w-boron nitride (11-20) surface, film thickness 6.4 Å by non-SCC DFTB+LJ (tight binding) → surface energy σ 1.50 J m⁻²
Nb4As3P (010) surface (space group Cm), film thickness 8.5 Å by PBEsol → average DOS within approximately ±0.2 eV of the Fermi level 0.666 states/eV per atom
Co2NiSi6 (11-20) surface (space group P-3m1), film thickness 7.5 Å by PBE (remark: doubtful: it includes the strain energy of another functional's geometry) → surface energy σ 1.60 J m⁻²
TiTa (010) surface (space group Cmmm), film thickness 13.9 Å by PBE → computed band gap Eg 0.00 eV
RuNiSi2 (space group P2_1) by PBEsol → formation enthalpy -0.69 eV per atom
Ga7AlSb3As5 (space group Pm) by PBEsol → mean interatomic distance between antimony and its 4 nearest neighbouring atoms 2.611 angstrom
TlGaSe2 (thallium gallium diselenide) (space group I4/mcm), (100) facet, film thickness 7.8 Å by LDA → EA 5.14 eV
half-Heusler NiZnSb, Fe-for-Ni substitution (FeNi), 1 of 8 replaced by MACE-MPA-0 (machine-learned potential) → ΔE_sub 0.98 eV
NiSi (nickel monosilicide) (space group Pmmn), (100) facet, film thickness 7.4 Å by vdW-DF-C09 → electron work function 4.77 eV; vs experimental value: NiSi (Pnma): work function = 4.82 eV
LaRu2Si2 (space group I4/mmm) by PBE → volume 18.0 Å3/atom
RbAgTiO3 (space group C2/c) by PBEsol → electron band mass 0.66 m0
brucite MgH2O2 (space group P-3m1), sheet, 1 layer by MACE-MPA-0+D3(BJ) (machine-learned potential) → formation enthalpy -1.90 eV per atom